First-principles data

K2W4O13 [P-3]; r²SCAN+rVV10; bulk modulus 98 GPa
Sc4Te3Se [Cmmm]; r2SCAN; bulk modulus 71 GPa
ZnMnTeO<sub>6</sub> [P4<sub>2</sub>nm]; r²SCAN+U; bulk modulus 201 GPa
W<sub>3</sub>Ir<sub>2</sub>Pt<sub>3</sub> [Amm2]; r2SCAN; bulk modulus 334 GPa
C15 LuRh2 [Fd-3m]; r2SCAN; bulk modulus 179 GPa
La<sub>4</sub>Y<sub>2</sub>O<sub>9</sub> [P2<sub>1</sub>/c]; r2SCAN; bulk modulus 133 GPa
PbMgTeO<sub>6</sub> [P-31c]; r²SCAN+rVV10; bulk modulus 122 GPa
LiTa<sub>3</sub>Si<sub>6</sub>N<sub>12</sub> [P6<sub>3</sub>/mcm]; r2SCAN; bulk modulus 119 GPa
Sc<sub>2</sub>TeS<sub>2</sub> [Fddd]; r2SCAN; bulk modulus 57 GPa
Ca<sub>2</sub>As<sub>2</sub>O<sub>7</sub> [C2/c]; r2SCAN; bulk modulus 82 GPa
InSi<sub>24</sub>Sb<sub>8</sub> [P-3m1]; r2SCAN; bulk modulus 30 GPa
Ni19FeO20 [C2/m]; r²SCAN+U; bulk modulus 211 GPa
Pt5Al [P-62m]; r2SCAN; bulk modulus 250 GPa
CaAg<sub>2</sub>SnO<sub>4</sub> [C2/c]; r²SCAN+rVV10; bulk modulus 115 GPa
La<sub>4</sub>Pd<sub>2</sub>ThTe<sub>8</sub> [P2]; r²SCAN+rVV10; bulk modulus 54 GPa
NaAgSc<sub>6</sub>I<sub>12</sub> [R-3]; r²SCAN+rVV10; bulk modulus 23 GPa